DFT results

- MoO2F2 + CH4 → Mo(CH3O)(OH)F2 (addition, gas phase): ωB97X-D3(BJ) Hirshfeld charge on the Mo in the first reactant 1.10 e, H-C distance (reacting bond in the second reactant) 1.10 Å, H-C Mayer bond order (reacting bond in the second reactant) 1.00
- MoO2Br2 + HI → MoO(OH)Br2I (addition, gas phase): ωB97X-D3(BJ) Hirshfeld charge on the Mo in the first reactant 0.83 e, H-I distance (reacting bond in the second reactant) 1.61 Å, H-I Mayer bond order (reacting bond in the second reactant) 0.99
- the gas-phase reaction MoCp2 + SiH3OH → MoH(OSiH3)Cp2, second reactant: a molecular model of a lone silanol, in its smallest model; surface modeled: silica: ωB97X-D3(BJ) Hirshfeld charge on the Mo in the first reactant 0.36 e, H-O distance (reacting bond in the second reactant) 0.96 Å, H-O Mayer bond order (reacting bond in the second reactant) 0.94
- MoO2I2 + H2 → MoH(O)(OH)I2 (addition, gas phase): ωB97X-D3(BJ) Hirshfeld charge on the Mo in the first reactant 0.75 e, H-H distance (reacting bond in the second reactant) 0.76 Å, H-H Mayer bond order (reacting bond in the second reactant) 1.00